Ti5Te4 in I4/m by r²SCAN, for the best-conducting or the mean polarisation → lowest plasmon energy for the most conductive or the average polarisation 19.09 eV
CsNaBe2Cl6 in P1 by r²SCAN+rVV10 → E_f -1.96 eV/atom
Cs4ZrTe3Se in R3c by DFT-HSE06 → calculated smallest direct band-gap energy E_g,dir 3.20 eV
Ti6C in P-3m1 by DFT-r2SCAN → calculated electronic band gap 0.00 eV
claudetite II (As2O3) by DFT-HSE06 → calculated smallest direct band-gap energy E_g,dir 5.38 eV; vs measured: band gap = 4.0 eV (monoclinic)
Cs2SrI4 in I4/mmm by r²SCAN+rVV10 → E_f -1.76 eV/atom
CsBi2ClF6 in Imm2 by r²SCAN+rVV10 (remark: without LO-TO splitting) → top zone-centre optical mode 452 cm^-1
β-LuAlB4 by r²SCAN, from the optical spectrum → Drude plasma frequency 4.43 eV
leucite (KAlSi2O6) in I41/a by r²SCAN, of the electrons alone, at long wavelengths → real part of the refractive index 1.514, birefringence Δn 0.003; vs measured: refractive index = 1.509 (leucite, at 589 nm, 294 K), size of the birefringence = 0.001 (leucite, tetragonal, at 589 nm, uniaxial positive)
PdBrF in P3m1 by rev-vdW-DF2 → exfoliation energy 19.3 meV Å⁻²
rocksalt TiC by DFT-r2SCAN → TDDFT absorption depth at 30.4 nm 12.4 nm, TDDFT absorption depth at 58.4 nm 5.7 nm, TDDFT reflectance at 30.4 nm 1.03 %, TDDFT reflectance at 58.4 nm 30.2 %
Sr2In5Al in P4/mmm by DFT-r2SCAN → mass per unit volume 5.93 g/cm^3, energy relative to competing phases 173 meV atom⁻¹, crystal binding energy relative to isolated atoms 2.70 eV/atom, density of states at the Fermi level 0.41 per eV per atom